| compound | space group | case | observed | functional | calculated band gap [eV] |
|---|---|---|---|---|---|
| BaRh2Sn | R-3m | +1.5% uniaxial strain along [0001] | - | PBEsol | 0.00 |
| zirconium molybdate | #31 | -1.6% biaxial strain parallel to (001) | - | r²SCAN | 3.62 |
| SrHfPd2 | #123 | - | - | HISS | 0.00 |
| 1T-HfS2 | P-3m1 | - | band gap 1.9 eV | QSGW | 2.25 |